Compound, Space group, Case, Theory, Remark, Formation energy E_f [eV]
monoclinic V₆C₅, C2/m, "neutral Nᵢ, V-rich case, periodic cell with 33 atoms", PBEsol, -, -0.33
SrNi₄SbAs₂, P4/mmm, "neutral As_{Ni}, 32 atoms per supercell, pure elements as reference", MACE-MPA-0 (machine-learned potential), -, 1.12
MgZr2Rh, P4mm, "neutral Mg vacancy, 32-atom cell, from the pure elements", r²SCAN, -, 2.35
CuGaCl₂I₂, P1, "neutral V_{I} (site 2 of 2), 36 atoms per supercell, pure elements as reference", PBEsol, -, 2.29
Si₄C₃Ge, Pmc2₁, "neutral V_{Ge}, 32 atoms per supercell, pure elements as reference", r²SCAN, -, 3.03
ordered Si₀.₅Ge₀.₃Sn₀.₂, Cm, "neutral Si_{Sn} (next to 2 Ge and 2 Si), 30 atoms per supercell, pure elements as reference", PBEsol, -, -0.13
LaCo₂SiP, I4mm, "neutral V_{P}, 25 atoms per supercell, pure elements as reference", PBEsol, -, 4.17
Cd₅ZnSe₃Te₃, P3m1, "neutral V_{Te} (site 1 of 3), 36 atoms per supercell, pure elements as reference", PBEsol+D3, doubtful: it includes the strain energy of another functional's geometry, 2.64
NaSrTa₂O₆ (sodium strontium tantalum oxide), Cmmm, "neutral V_{O} (site 1 of 3), 30 atoms per supercell, pure elements as reference", HSE06, doubtful: it includes the strain energy of another functional's geometry, 6.68
Ti₄C₃Bi, R-3m, "neutral V_{Bi}, 32 atoms per supercell, pure elements as reference", N12, doubtful: it includes the strain energy of another functional's geometry, 0.95
Hf-Pt-Pd compound Hf₂Pt₉Pd, P4/mmm, "neutral Cᵢ, 24 atoms per supercell, pure elements as reference", LDA, doubtful: it includes the strain energy of another functional's geometry, 0.68
TaSnS₂Se₂, P-3m1, "neutral V_{Ta}, 24 atoms per supercell, pure elements as reference", r²SCAN+D3(BJ), -, 3.41
In3Ga4P4As3, R3m, "neutral P vacancy (next to 3 Ga and 1 In), 42-atom cell, from the pure elements", r²SCAN+D3(BJ), doubtful: it includes the strain energy of another functional's geometry, 3.42
InGa₂Al₂N₅ (indium gallium aluminum nitride), Imm2, "neutral In_{Ga}, 30 atoms per supercell, pure elements as reference", PBEsol, -, 1.47
Mn₃Pd₁₂Sb (manganese palladium antimonide), P4/mmm, "neutral V_{Mn} (site 1 of 2), 32 atoms per supercell, pure elements as reference", PBEsol, -, 2.26
Sc-Pd-Ag-Ga compound ScPd₂AgGa₂, P-3m1, "neutral Pd_{Ga}, 36 atoms per supercell, pure elements as reference", HSE06, doubtful: it includes the strain energy of another functional's geometry, 0.12